Simulation summary

When ZrTaSiGe (Pmm2, orthorhombic) (at 16 GPa) is calculated with GGA-PBE, the longest center-to-vertex distance in the Si coordination polyhedron is 3.012 angstrom and the (V − V_0)/V_0 is -9.520 %.
We ran GGA-PBEsol on B31 NiSi and found that its longest center-to-vertex distance in the Si coordination polyhedron is 2.658 angstrom.